LDA predicts that cubic ordered HgTe₀.₇₅S₀.₂₅ in P4̄3m, No. 215 has a transverse speed of sound in a polycrystal of 1.198 km/s and an elastic Debye temperature of 127.8 K.
PBEsol gives CdInGaTe4 in I-4 a transverse speed of sound in a polycrystal of 1.676 km/s and an elastic Debye temperature of 173.6 K.
PET-OMAD-S (machine-learned potential) predicts that Mg4SiGe in P4/mmm has a transverse speed of sound in a polycrystal of 3.876 km/s and an elastic Debye temperature of 459.8 K.
PET-OMAD-S (machine-learned potential) gives Li4MgZn3As4 in P-43m a transverse speed of sound in a polycrystal of 3.008 km/s and an elastic Debye temperature of 380.7 K.
PBEsol gives tetragonal ordered Sn₀.₅Ge₀.₅O₂ in I4₁md, No. 109 a transverse speed of sound in a polycrystal of 3.812 km/s and an elastic Debye temperature of 572.5 K.
PET-OMAD-S (machine-learned potential) gives ZrTiC2 in P4/mmm a transverse speed of sound in a polycrystal of 4.944 km/s and an elastic Debye temperature of 724.5 K.
PBEsol predicts that cubic ordered Rb₀.₂₅Li₀.₇₅I in Pm3̄m, No. 221 has a transverse speed of sound in a polycrystal of 1.532 km/s and an elastic Debye temperature of 157.1 K.
PET-OMAD-S (machine-learned potential) gives Mg8PbGe3 in Pm-3m a transverse speed of sound in a polycrystal of 2.914 km/s and an elastic Debye temperature of 339.1 K.
PET-OMAD-S (machine-learned potential) predicts that tetragonal Na₄MgZn₃As₄ in I4̄2m, No. 121 has a transverse speed of sound in a polycrystal of 2.300 km/s and an elastic Debye temperature of 277.3 K.
PBEsol predicts that orthorhombic In₂AlAs₃ in Imm2, No. 44 has a transverse speed of sound in a polycrystal of 2.454 km/s and an elastic Debye temperature of 273.9 K.
PBEsol predicts that rhombohedral TiSiC₂ in R3m, No. 160 (+1.5% equibiaxial strain in (0001)) has a transverse speed of sound in a polycrystal of 4.499 km/s and an elastic Debye temperature of 658.2 K.
PET-OMAD-S (machine-learned potential) gives cubic Mg₄Ag₃AuSb₄ in P4̄3m, No. 215 a transverse speed of sound in a polycrystal of 1.555 km/s and an elastic Debye temperature of 185.1 K.